{"formula": "Y2Os5P2", "sg": "P4/mmm", "xc": "DFT-r2SCAN", "bulk modulus B0 [GPa]": 204}
{"formula": "hexagonal Sc2MgO", "sg": "P6_3/mmc", "xc": "r2SCAN+rVV10", "bulk modulus B0 [GPa]": 84}
{"formula": "tetragonal BaLaCuO2(BO3)", "sg": "P4bm", "xc": "DFT-r2SCAN", "bulk modulus B0 [GPa]": 117}
{"formula": "orthorhombic Ce2ThO6", "sg": "Immm", "xc": "DFT-r2SCAN", "bulk modulus B0 [GPa]": 193}
{"formula": "CaTiF5", "sg": "C2/c", "xc": "r2SCAN+U", "bulk modulus B0 [GPa]": 78}
{"formula": "hexagonal Hf2RuAl3", "sg": "P6_3/mmc", "xc": "DFT-r2SCAN", "bulk modulus B0 [GPa]": 155}
{"formula": "ε-Fe5Al8", "xc": "DFT-r2SCAN", "bulk modulus B0 [GPa]": 133}
{"formula": "tetragonal NdZnSbO", "sg": "P4/nmm", "xc": "DFT-r2SCAN", "bulk modulus B0 [GPa]": 70}
{"formula": "tetragonal LaRh3P", "sg": "I4mm", "xc": "DFT-r2SCAN", "bulk modulus B0 [GPa]": 164}
{"formula": "hexagonal Pr3Pd2PtAl3", "sg": "P-62m", "xc": "DFT-r2SCAN", "bulk modulus B0 [GPa]": 91}
{"formula": "trigonal KAlMo2O8", "sg": "P-3m1", "xc": "DFT-r2SCAN", "bulk modulus B0 [GPa]": 44}
{"formula": "AgGaSnS4", "sg": "I-4", "xc": "r2SCAN+rVV10", "bulk modulus B0 [GPa]": 38}
{"formula": "orthorhombic Ca2Ni7P4", "sg": "Pmn2_1", "xc": "DFT-r2SCAN", "bulk modulus B0 [GPa]": 140}
{"formula": "Ba2FeO3Br", "sg": "P4/nmm", "xc": "r2SCAN+U+rVV10", "bulk modulus B0 [GPa]": 59}
{"formula": "MgPt2", "sg": "Fd-3m", "xc": "DFT-r2SCAN", "bulk modulus B0 [GPa]": 173}
{"formula": "orthorhombic TiCl2F", "sg": "Immm", "xc": "r2SCAN+U+rVV10", "bulk modulus B0 [GPa]": 33}
{"formula": "MnNi4Zn3", "sg": "R-3m", "xc": "DFT-r2SCAN", "bulk modulus B0 [GPa]": 164}
{"formula": "monoclinic In3PS3", "sg": "Cm", "xc": "r2SCAN+rVV10", "bulk modulus B0 [GPa]": 36}
{"formula": "orthorhombic BeSiAsP", "sg": "I2_12_12_1", "xc": "DFT-r2SCAN", "bulk modulus B0 [GPa]": 91}
{"formula": "HfZr5N6", "sg": "C2/m", "xc": "DFT-r2SCAN", "bulk modulus B0 [GPa]": 266}
{"formula": "tetragonal KCuO", "sg": "I4/mmm", "xc": "r2SCAN+U+rVV10", "bulk modulus B0 [GPa]": 38}
{"formula": "tetragonal Co5Al4Ge", "sg": "P4/mmm", "xc": "DFT-PBEsol", "bulk modulus B0 [GPa]": 193}
{"formula": "monoclinic ordered SiTe0.5S0.5", "sg": "Pm", "xc": "r2SCAN+rVV10", "bulk modulus B0 [GPa]": 25}
{"formula": "orthorhombic YMoC2", "sg": "Pnma", "xc": "DFT-PBEsol", "bulk modulus B0 [GPa]": 213}
{"formula": "Ti4Cd3", "sg": "I4/mmm", "xc": "DFT-PBEsol", "bulk modulus B0 [GPa]": 104}
{"formula": "rhombohedral PbInO2", "sg": "R-3m", "xc": "DFT-r2SCAN", "bulk modulus B0 [GPa]": 116}
{"formula": "quaternary Heusler MnCoNiSn", "xc": "DFT-r2SCAN", "bulk modulus B0 [GPa]": 154}
{"formula": "monoclinic Dy4MgS7", "sg": "Cm", "xc": "r2SCAN+rVV10", "bulk modulus B0 [GPa]": 81}
{"formula": "CaB2C6", "sg": "Cmmm", "xc": "r2SCAN+rVV10", "bulk modulus B0 [GPa]": 140}
{"formula": "spinel MgIn2O4", "sg": "Fd-3m", "xc": "r2SCAN+rVV10", "bulk modulus B0 [GPa]": 151}
{"formula": "rhombohedral Zr2Ir3In2", "sg": "R-3m", "xc": "DFT-r2SCAN", "bulk modulus B0 [GPa]": 162}
{"formula": "rhombohedral AlAsO3", "sg": "R-3", "xc": "DFT-r2SCAN", "bulk modulus B0 [GPa]": 43}